First-principles data

Calculations on a surface Rh atom (bonded to 9 Rh, and to Nb of the adsorbate; 0.1 Å above the adsorbate-free surface's top heavy atom) beside reacted NbCl5 (split into Cl4Nb (on Rh) and Cl (on Rh)) on bare Rh(111) slab (coverage 1.01 per nm²) with r2SCAN ΔSCF on r2SCAN+rVV10 geometries (remark: its lab check passed, but had no case like this; other products may be lower) yield a Rh 3d5/2 core-electron binding energy (CEBE) from E_F on a scale anchored to one measured line of 307.36 eV, a Rh 3d5/2 CLS relative to the substrate component of 0.14 eV, an initial-state contribution to the Rh 3d5/2 core-level shift relative to the substrate peak of -0.23 eV and a final-state contribution to the Rh 3d5/2 core-level shift relative to the substrate peak of 0.37 eV.